Calculated properties

formula	symmetry	system	functional	ground-state Bader charge of In [e]	change in In Bader charge relative to the perfect crystal [e]
bixbyite indium(III) oxide	No. 206	bromine dopant on an oxygen site (BrO), charge +1, atom: In with 5 O at 2.06 to 2.22 Å and 1 Br at 2.57 Å, 2.6 Å from the defect	DFT-r2SCAN	1.87	-0.07